Computed values

[r2SCAN meta-GGA] Co10GaB3 (Fm-3m), Sb interstitial (remark: with one Ga atom pushed out of its site, with the framework broken): binding energy of one added Sb atom = 0.73 eV